First-principles data

La₂IrPt₃Si₄ in P4̄m2, neutral La on the Pt site (La_{Pt}) (4-fold site), 40-atom simulation cell
functional: r²SCAN-L
density of states within about 0.4 eV of the Fermi energy: 0.444 states/eV per atom

MnIrPtGa in I4̄m2, neutral Pt on the Ga site (Pt_{Ga}), 32-atom simulation cell
functional: DFT (PBEsol)
density of states within about 0.4 eV of the Fermi energy: 0.415 states/eV per atom
degree of spin polarisation around EF: 1.30 %
total spin moment ms of the cell: 1.082 Bohr magnetons
maximum local spin moment: 3.494 Bohr magnetons

Heusler ZrRu₂Sn, Si substituting for Sn (Si_{Sn}), 1/8 substitution
functional: OFR2
remark: doubtful: it includes the strain energy of another functional's geometry
substitution energy: -0.27 eV

Ca₂OsInO₆ in P2₁/c, neutral vacant Ca site (Va_{Ca}), 40-atom supercell, elemental reference states
functional: DFT (PBEsol)
remark: not the ground state
energy of formation: 5.87 eV

MgRuIrGe in F-43m, Ca substituting for Mg, 1 in 8
functional: TM
remark: doubtful: it includes the strain energy of another functional's geometry
substitution energy: 1.31 eV

Mg₂PdGa₈ in P4/mmm, neutral vacant Mg site (Va_{Mg}), 33-atom simulation cell
functional: DFT (r2SCAN)
average outward relaxation of the first-neighbor shell around the defect: -0.124 Å
max. displacement of host atoms: 0.196 Å

LaRuZn, (10-10) film, about 12 Å thick (on the ordered crystal's own axes)
functional: hybrid DFT (HSE06)
density of states within about 0.2 eV of the Fermi energy: 0.466 states/eV per atom

RbLaTl2I6 in R3, Pb substituting for Tl (site 1 of 2), 1 in 6
functional: hybrid DFT (HSE06)
substitution energy: 1.92 eV

In2Al2P3As in Cmm2, neutral Al-on-In antisite, 32-atom cell, from the pure elements
functional: DFT (PBEsol)
energy of formation: -0.66 eV

Ca₅InSi₂ in Fmmm, neutral vacant Si site (Va_{Si}), 32-atom simulation cell
functional: hybrid DFT (HSE06)
density of states within about 0.4 eV of the Fermi energy: 0.407 states/eV per atom

V₈W in I4/mmm, Cr substituting for vanadium (Cr_{V}) (14-fold site), 1/24 substitution
functional: hybrid DFT (HSE06)
substitution energy: 0.87 eV

Y3NiIn5 in P31m, neutral In vacancy (12-fold site), 27-atom cell
functional: HISS
density of states within about 0.4 eV of the Fermi energy: 0.310 states/eV per atom

HfNb2B4 in Immm
functional: PBEsol+DMFT
max. long-lived d moment (PM state): 0.067 Bohr magnetons
largest instantaneous d-shell magnetic moment: 1.682 Bohr magnetons
quasi-particle mass in units of the bare band mass: 1.053

CaPt₂Ga₂ in P4/nmm
functional: r²SCAN+rVV10
density of states within about 0.2 eV of the Fermi energy: 0.414 states/eV per atom

ordered Sn₀.₅Ge₀.₅Sb₂Te₄ in C2/m, 2D slab, 1L
functional: r²SCAN+rVV10
mean nearest-neighbour distance: 3.001 Å
vertical height h between the lowest and highest atoms: 10.98 Å
unit-cell edge length a: 4.285 Å
lattice constant b: 7.441 Å

FeCo5Al4 in P4/mmm, (110) surface, 4.0 Å film
functional: hybrid DFT (HSE06)
calculated energy gap: 0.00 eV